1. a 3-atom Nb cluster on bare InP(110), lowest form found, including any reaction with the surface: r²SCAN+rVV10 (remark: this method missed its lab check; an atom lies within the surface; it reacts with the surface, and a lower structure may well be missing) per-atom energy with the bulk metal as zero 0.69 eV, cohesive energy per atom of the adsorbed cluster, including its bonding to the surface, vs. free atoms (positive = bound) 6.06 eV
2. monoclinic ZrO2 (P21/c, no. 14), H_i–Ca_Zr center, charge -1, atom: Ca with 1 H at 2.19 Å and 7 O at 2.25 to 2.38 Å, part of the defect: DFT (r2SCAN) ground-state Bader charge of Ca 1.55 e
3. SiH2Cl adsorbed on the Ni/Si-terminated (111) surface of NiSi precovered with Ni at 7.8 nm⁻², 1.16 nm² cell: rev-vdW-DF2 (remark: an adsorbed state may be short-lived) q_Bader(ads) -0.07 e, ΔΦ_ads 0.03 eV, maximum harmonic vibrational wavenumber of the adsorbate 2135 1/cm
4. bare amorphous HfO2, C atom (in C2H3O2; bonded to 2 O and C) of reacted acetic acid (split into C2H3O2 (on Hf) and H (on O)), coverage 0.84 per nm²: r²SCAN ΔSCF on r²SCAN+rVV10 geometries (remark: not checked against measurements; one small patch, and a learned potential made the glass; other products may be lower) initial-state contribution to the C 1s core-level shift relative to C bonded to 2 O and C in gas-phase AcOH 0.31 eV
5. Cl in-diffusion saddle point for the mixed Al–Ru termination of RuAl(110), 1.3 Cl atoms/nm², between its most stable site on the surface and that 2.15 to 4.3 Å deep: rev-vdW-DF2 (remark: the saddle leads to a state with a displaced host atom) lower of the two Cl vibrational frequencies perpendicular to the path (host atoms fixed) 251 1/cm, higher of the two Cl vibrational frequencies perpendicular to the path (host atoms fixed) 309 1/cm
6. wurtzite AlN, P_N center, net spin 0 μB at charge +4 and 1 μB at charge +3: DD-r²SCAN (remark: it has rearranged away from the named sites; the same atoms are lower as another defect; a lower electronic state was found; an unsure charge correction; one vibration describes it poorly; such values missed their lab check) Huang–Rhys factor S for relaxation in charge state +4 from the geometry of charge state +3 26, 1D effective phonon energy ħΩ, charge +4, +4/+3 CCD 49 meV, Huang–Rhys factor S for relaxation in charge state +3 from the geometry of charge state +4 69, 1D effective phonon energy ħΩ, charge +3, +4/+3 CCD 38 meV, PL band width W(0 K) for electron capture by the +4 state 0.55 eV
7. a free-standing (100) film of 6 cation layers cut from antipolar orthorhombic (Pbca) Hf0.5Zr0.5O2, indexed on a 10.0 × 5.2 × 5.1 Å cell, Hf and Zr in alternate planes, with 2 HCl taken up on each face per 27 Å² cell: r²SCAN+rVV10 (remark: not checked against measurements; sensitive to the arrangement of H; the k-mesh can miss a band edge) mean ionization potential (IP) of the top and bottom surfaces 8.05 eV, mean electron affinity of the two faces 4.29 eV, computed band gap E_g (counting any surface states) 3.77 eV
8. isolated Au atom adsorbed at the B-type ledge of Ru(0001) (triangular microfacet geometry): RPBE (remark: the same calculation in r2SCAN+rVV10 missed its lab check on metal adatoms) ΔE_ads at the bottom of the step, from the free atom (negative for exothermic adsorption) -3.045 eV